Al2In3NAs4 in Cm by DFT-HSE06 → ΔE_mix vs. Imm2 In₅NAs₄ and Imm2 Al₅NAs₄ -7.811 meV per atom